Computed values

[DFT (r2SCAN)] Hf on Ta's site in amorphous Cu50Ta50, mean over sites (remark: this method missed its lab check; a learned potential made the glass; only 1 site gave a value; sites were chosen for an easy hop of the host's atom): activation energy of the vacancy hop relative to Ta's own (barrier difference less binding) = -1.22 eV